{"formula": "alpha-quartz SiO2", "sg": "P3221", "case": "S on O's site next to a vacancy of O, charge 0, atom: S with 2 Si at 2.09 to 2.10 Å, part of the defect", "xc": "r2SCAN", "ground-state Bader charge of S [e]": -1.38}